Calculated properties

r2SCAN meta-GGA run on SrYRh2 in P4/mmm finished: calculated band gap = 0.00 eV
HSE06 hybrid DFT run on RbSeO3F in Pnma finished: calculated band gap = 5.67 eV
HSE06 hybrid DFT run on ScAl3C3 in P63/mmc finished: calculated band gap = 0.74 eV
HSE06 hybrid DFT run on LiPbYF6 in P-31c finished: calculated band gap = 6.79 eV
HSE06 hybrid DFT run on C18H16O4 in P-1 finished: calculated band gap = 3.32 eV
HSE06 hybrid DFT run on InAlIrO6 in P-31c finished: calculated band gap = 1.74 eV
r2SCAN+U run on NiFeSi2O6 in C2/c finished: calculated band gap = 3.19 eV
HSE06 hybrid DFT run on Cs2RbAlH6 in Fm-3m finished: calculated band gap = 3.86 eV
r2SCAN meta-GGA run on ScZrRh6 in P4/mmm finished: calculated band gap = 0.00 eV
r2SCAN meta-GGA run on CeCo3B2 in P6/mmm finished: calculated band gap = 0.00 eV; vs expt.: band gap 0 eV (a metal, no gap)
r2SCAN meta-GGA run on Cr4AlSiC2 in P-6m2 finished: calculated band gap = 0.00 eV
HSE06 hybrid DFT run on Cs3OBr in P63/mmc finished: calculated band gap = 3.01 eV
HSE06 hybrid DFT run on BaMgPF in P4/nmm finished: calculated band gap = 2.46 eV
HSE06 hybrid DFT run on HfS2Br2 in P-1 finished: calculated band gap = 2.53 eV
HSE06 hybrid DFT run on TiPdCuGa in F-43m finished: calculated band gap = 0.00 eV
HSE06 hybrid DFT run on Ca2HgBr6 in C2/m finished: calculated band gap = 3.04 eV
HSE06 hybrid DFT run on CsLa2CuSe4 in Cmcm finished: calculated band gap = 1.79 eV
HSE06 hybrid DFT run on LaMgRhSi2 in I-4m2 finished: calculated band gap = 0.00 eV
GW (G0W0@r2SCAN) run on Y3ScO6 in R-3 finished: calculated band gap = 6.80 eV
HSE06 hybrid DFT run on Tl4Y3BiS8 in R-3m finished: calculated band gap = 1.56 eV
HSE06 hybrid DFT run on KNa3Al4Se6 in C2/m finished: calculated band gap = 2.65 eV
HSE06 hybrid DFT run on Ra2ScPuO6 in Fm-3m finished: calculated band gap = 2.83 eV
r2SCAN+rVV10 run on Sr3GaBi in C2/m finished: calculated band gap = 0.00 eV
r2SCAN+rVV10 run on Bi(HF)(BF4)2F in P21/m finished: calculated band gap = 6.71 eV
HSE06 hybrid DFT run on CsYSe2 in P63/mmc finished: calculated band gap = 2.70 eV
HSE06 hybrid DFT run on AmSn(PO4)2 in C2/m finished: calculated band gap = 0.92 eV
r2SCAN meta-GGA run on WNiPt in Imm2 finished: calculated band gap = 0.00 eV
HSE06 hybrid DFT run on MnAlF5 in Cmcm finished: calculated band gap = 6.08 eV
r2SCAN+rVV10 run on SrPdSb2 in Cmcm finished: calculated band gap = 0.00 eV
r2SCAN+rVV10 run on CsTl(SH)2 in I4/m finished: calculated band gap = 2.37 eV
HSE06 hybrid DFT run on C10H14Cd2Cl4CuN4O8 in P-1 finished: calculated band gap = 3.85 eV
HSE06 hybrid DFT run on Na4Y3MoO8 in R-3m finished: calculated band gap = 3.29 eV